formula; space group; case; theory; remark; result
InGaZnO₄ quenched into the amorphous state at 3 K ps⁻¹; -; "metal with the most spin at an O vacancy holding one H (charge 0; with one electron trapped on metals)"; LAK on r²SCAN geometries; "not checked against measurements; a learned potential made the glass; the isotropic part lacks core polarization; such forms are almost never the stable ones; most sites may ionize in a larger cell; some sites aren't minima in HSE06"; "isotropic ¹¹⁵In hfcc, mean across 6 sites where it is In 3068 MHz; ¹¹⁵In isotropic hyperfine constant A_iso (lowest of the 6 sites at which that atom is In) 1059 MHz; Fermi-contact term of the ¹¹⁵In hyperfine interaction (highest value among 6 sites where that atom is In) 7766 MHz; ¹¹⁵In isotropic hyperfine constant a_iso, 1σ over 6 sites where that metal is In 2445 MHz"
hydroxylated bixbyite-phase Y₂O₃(111) with 3.1 × 10¹⁴ bridging OH per cm²; -; band of the symmetric Mo-O stretch of O bonded to Mo and Y (one mode per cell) at the reacting site after the step O-H* + MoO2Cl2 → O-MoO2Cl* + HCl, 1.9 nm² per periodic cell; DFT-PBEsol; "not checked against measurements; the product may have lower forms"; integrated IR absorption intensity per cell, polarised along the surface normal 75 km/mol
wurtzite AlN; P63mc; B on Al's site next to C on N's site, charge -1, Cs symmetry; RPBE at r²SCAN's lattice; -; B–C bond length at the defect 1.633 Å
amorphous In-Ga-Zn oxide (In:Ga:Zn = 2:1:1); -; "O atom (bonded to 4 In; 2.78 Å from the defect) at an O vacancy (charge +2; the missing O was bonded to 3 In and 1 Zn; nearest metals In at 2.2 Å, In at 2.4 Å, In at 2.4 Å, Zn at 2.9 Å and Ga at 3.5 Å)"; DFT-r2SCAN; "such values missed their lab check; a learned potential made the glass; includes a lasting rearrangement of the glass"; "¹⁷O C_Q -3.02 MHz; electric-field-gradient (EFG) asymmetry η 0.71"
cubic gallium phosphide; -; S(P)-V(Ga), charge -1, spin 1/2, about Cs symmetry, nucleus: Ga with 4 P at 2.37 to 2.41 Å, 2.37 Å from the atom with the most spin, mean of 2 alike; r²SCAN on HSE06 geometries; "the isotropic part lacks core polarization; in a test radical the isotropic part was over 25% off the all-electron value"; "A_iso(⁶⁹Ga) 21.7 MHz; b(⁶⁹Ga) (axial hf term, A∥ = a + 2b) 7.83 MHz"
amorphous oxide of In and Zn in the atomic ratio 1:3; -; O atom (of those within 4 Å) whose 1s level changes most at an O vacancy (charge 0); LAK with a full core hole on r²SCAN geometries; "such values missed their lab check; a learned potential made the glass; most sites may ionize in a larger cell; some sites aren't minima in HSE06; some sites include a lasting rearrangement of the glass"; "⟨ΔE_centroid⟩ (O K-edge XAS, same atom with defect minus without, mean over the 11 sites bonded to 1 In and 3 Zn) -0.01 eV; per-atom defect-induced shift of the O K-edge centroid, averaged over the 7 O sites coordinated by 4 Zn -0.06 eV"
intermediate of the gas-phase ligand exchange AlH(CH3)2 + Al(N(CH3)2)3 → AlH(N(CH3)2)(CH3) + Al(N(CH3)2)2(CH3); -; spin multiplicity 1, containing both the breaking and the forming bonds; ωB97X-D3(BJ); -; "ΔS(298 K, 1 bar) relative to separated reactants -199.8 J/(mol K); interatomic distance of the additional Al···Al contact between the reactants 2.66 Å; MBO of the additional inter-reactant Al–Al bond 0.17; net Hirshfeld charge on the first reactant moiety -0.02 e"
the aqueous cleavage of the Si-Si bond of SiHF2-SiH3 (a cluster model of silicon) by water (helped by NH3); -; 3 further explicit waters, etchant at 1 mol/L, associative path; DLPNO-CCSD(T)/CBS//B3LYP-D4 plus ωB97M-V/SMD solvation; "this method missed its lab check; the change with temperature is unreliable"; lg(k/s⁻¹) per bond from Eyring theory at 80 °C and c(etchant) = 1 mol/L 4.7